Simulation summary

We ran HSE06 on In₃Ga₄P₆As (R3m) (+1% biaxial strain in the (0001) plane) and found that its calculated E_gap is 1.5 eV.
We ran PBEsol on Ag2ZnSiO4 (Pc) (+1.6% biaxial strain in the (001) plane) and found that its strain energy per atom is 1.990 meV atom⁻¹ and its average in-plane stress (σxx + σyy)/2 (tensile > 0) is 1.699 GPa.
When WTiSn2Se8 (C2/m) (-0.5% biaxial strain in the (001) plane) is calculated with r2SCAN, the cell volume per atom is 26 Å³/atom.
When Cu2HgSnS2Se2 (C2) is calculated with PET-OMAD-S (machine-learned potential) (remark: without LO-TO splitting), the highest phonon wavenumber at q = 0 (without LO–TO splitting) is 312 cm-1.